First-principles data

With HSE06 hybrid DFT, we obtain for S substituting for N in Ga7N3As4 (space group R3) (1 in 6) a substitution energy of -0.02 eV.
Calculations on an Al dopant on a Ge site in ordered Sn0.125Ge0.125Si0.75 (space group P3m1, trigonal) (1 in every 4 substituted) with r2SCAN meta-GGA yield a substitution energy of 0.49 eV.
Calculations on Ga substituting for Al in CaCu2AlS4 (space group I-42m) (1 in 4) with PET-MAD-S 1.6 (machine-learned potential) yield a substitution energy of 1.04 eV.
With r2SCAN meta-GGA, we obtain for a vanadium dopant on a Fe site in L12 Fe3Ga (1 in every 24 substituted) (remark: doubtful: it includes the strain energy of another functional's geometry) a substitution energy of 0.43 eV.
Calculations on a S dopant on a Se site (site 1 of 2) in Nb2MoSe2Te4 (space group P3m1, trigonal) (1 in every 8 substituted) with HSE06 hybrid DFT (remark: doubtful: it includes the strain energy of another functional's geometry) yield a substitution energy of -0.07 eV.
With MACE-MPA-0 (machine-learned potential), we obtain for S substituting for Se (site 1 of 2) in Y4ZnSe3 (space group I4/mmm) (1 in 12) a substitution energy of -0.37 eV.
With DFT (PBEsol), we obtain for In substituting for Cu in stannite Cu2CdGeSe4 (space group I-42m) (1 in 8) a substitution energy of 0.75 eV.
Calculations on a Ta dopant on a Zr site in ZrPt2Se6 (space group P-3m1, trigonal) (1 in every 4 substituted) with rev-vdW-DF2 yield a substitution energy of 1.99 eV.
With HSE06 hybrid DFT, we obtain for an Ag dopant on a Hg site in ordered Mg0.75Hg0.25Se (space group Pmn2_1, orthorhombic) (1 in every 4 substituted) (remark: doubtful: it includes the strain energy of another functional's geometry) a substitution energy of 1.52 eV.
Calculations on a Hg dopant on an In site (site 3 of 5) in In5N3P2 (space group Cm, monoclinic) (1 in every 15 substituted) with PET-MAD-S 1.6 (machine-learned potential) yield a substitution energy of 1.25 eV.
With r2SCAN-L, we obtain for a Nb dopant on a Mo site in WMo2Cr (space group P4/mmm, tetragonal) (1 in every 16 substituted) (remark: doubtful: it includes the strain energy of another functional's geometry) a substitution energy of -0.23 eV.
With HSE06 hybrid DFT, we obtain for substitutional As in Ir (space group I4/mmm, tetragonal) (1 in every 36 substituted) a substitution energy of 1.08 eV.
With r2SCAN meta-GGA, we obtain for a Sr dopant on a Ba site (10-fold site) in Ba2V3O9 (space group P2_1, monoclinic) (1 in every 4 substituted) a substitution energy of 0.13 eV.
With rVV10, we obtain for an As dopant on a Se site (site 5 of 5) in In3Ga5Se5S3 (space group P3m1, trigonal) (1 in every 15 substituted) a substitution energy of 1.67 eV.
Calculations on a Lu dopant on a Nb site in ferroelectric LiNbO3 (space group R3c, rhombohedral) (1 in every 8 substituted) with HSE06 hybrid DFT (remark: doubtful: it includes the strain energy of another functional's geometry) yield a substitution energy of 3.90 eV.
Calculations on a Pb dopant on an In site in Pt8In2P (space group Cmmm, orthorhombic) (1 in every 6 substituted) with r2SCAN meta-GGA yield a substitution energy of 1.35 eV.
With DFT (PBEsol), we obtain for a Ge dopant on a Si site in Mn2Ni3Si (space group P6_3/mmc, hexagonal) (1 in every 6 substituted) a substitution energy of 0.80 eV.
With DFT (PBEsol), we obtain for Zr substituting for Ta (3-fold site) in Ta3AlC2 (space group P63/mmc) (1 in 24) a substitution energy of -0.30 eV.
Calculations on W substituting for Nb (site 1 of 4) in Ta2Nb7 (space group C2/m) (1 in 28) with r2SCAN+rVV10 (remark: doubtful: it includes the strain energy of another functional's geometry) yield a substitution energy of -0.05 eV.
Calculations on a Sc dopant on a Ti site (site 2 of 2) in La4Ti3O12 (space group R-3, rhombohedral) (1 in every 6 substituted) with r2SCAN+D3(BJ)-ATM yield a substitution energy of 2.20 eV.
With DFT (PBEsol), we obtain for an Ag dopant on an Ir site (8-fold site) in Ti2FeIr2PdAl2 (space group P-4m2, tetragonal) (1 in every 8 substituted) a substitution energy of 2.40 eV.
With DFT (PBEsol), we obtain for a Sr dopant on a La site in LaSbP2 (space group Cm, monoclinic) (1 in every 9 substituted) a substitution energy of 1.47 eV.
With HSE06 hybrid DFT, we obtain for a Zn dopant on a Mg site in Ca2MgS3 (space group P-3m1, trigonal) (1 in every 4 substituted) (remark: doubtful: it includes the strain energy of another functional's geometry) a substitution energy of 2.03 eV.
Calculations on a vanadium dopant on a Sc site in YScO2 (space group R-3m, rhombohedral) (1 in every 7 substituted) with HSE06 hybrid DFT (remark: doubtful: it includes the strain energy of another functional's geometry) yield a substitution energy of 1.47 eV.
With PET-OMAD-S (machine-learned potential), we obtain for an Al dopant on a Hg site (site 2 of 2) in Hg2SnSiAs4 (space group I-4, tetragonal) (1 in every 8 substituted) a substitution energy of -0.48 eV.
With HSE06 hybrid DFT, we obtain for a F dopant on a B site in Ba2Pd6BAs (space group R-3m, rhombohedral) (1 in every 4 substituted) a substitution energy of -1.74 eV.
Calculations on an As dopant on a Sn site in ordered Sn0.125Si0.875 (space group I-42m, tetragonal) (1 in every 4 substituted) with WC (remark: doubtful: it includes the strain energy of another functional's geometry) yield a substitution energy of 0.05 eV.
Calculations on a Zr dopant on a La site in LaIrAl3 (space group I4mm, tetragonal) (1 in every 5 substituted) with HSE06 hybrid DFT (remark: doubtful: it includes the strain energy of another functional's geometry) yield a substitution energy of 0.92 eV.
With PET-OMat-S (machine-learned potential), we obtain for Fe substituting for Ir in Sr2CaIr (space group Pnma) (1 in 8) a substitution energy of 2.34 eV.
Calculations on a Cs dopant on a Ba site in cubic BaFeO3 (1 in every 8 substituted) with DFT-LDA (remark: doubtful: it includes the strain energy of another functional's geometry) yield a substitution energy of 5.34 eV.
Calculations on a Cd dopant on a Ga site (9-fold site) in YPd6Ga4 (space group P-6m2, hexagonal) (1 in every 12 substituted) with DFT (PBEsol) yield a substitution energy of 1.64 eV.
With DFT (PBEsol), we obtain for a Mg dopant on a Si site in Co3Si (space group P6_3/mmc, hexagonal) (1 in every 6 substituted) a substitution energy of 2.89 eV.